monoclinic As1 In1 Te1 Zn1 (Cc, No. 9)
functional: r2SCAN+rVV10
theoretical band gap: 0.85 eV

triclinic B2 K1 Na1 O5 Zn1 (P-1, No. 2)
functional: DFT-HSE06
theoretical band gap: 5.66 eV

rhombohedral B14 O1 (R3m, No. 160)
functional: DFT-HSE06
theoretical band gap: 2.59 eV

triclinic Mg1 Mo3 Se4 (P-1, No. 2)
functional: DFT-HSE06
theoretical band gap: 1.95 eV